First-principles data

r²SCAN run on Nb3Rh7 in Cmmm, (131) facet finished: E_surf = 2.60 J m⁻²
r²SCAN run on ScHfSn in P63/mmc, (21-30) facet finished: E_surf = 1.28 J m⁻²
HSE run on YCoO3 in Pnma finished: frequency of the highest optical mode at Γ calculated with the HSE06 hybrid functional, neglecting LO–TO splitting = 704 1/cm, HSE06 integrated intensity of the strongest infrared band = 650 km/mol per formula unit, ΣI_IR/V (all modes, HSE06) = 80.41 km/mol per Å³, fraction of the total IR intensity in the strongest line (HSE06) = 16 %
r²SCAN run on Ag3Al in R3 finished: ΔE_f = -0.06 eV/atom
r2SCAN+rVV10 run on AgIn2AsSe2 in I-4m2 finished: volume = 27.8 Å³ per atom
r²SCAN run on MnAu5 in Pmmn, (012) surface finished: E_surf = 1.17 J m⁻²
at 0 K, r2SCAN+rVV10 run on LuInO3 in P63cm finished: largest clamped electro-optic coefficient = 1.41 pm/V, maximum clamped electro-optic figure of merit n³r = 12.4 pm/V, clamped (n³r/ε)_max with ε along the field = 1.04 pm/V
r²SCAN run on KTb2CuSe4 in Cmcm finished: incompressibility = 49 GPa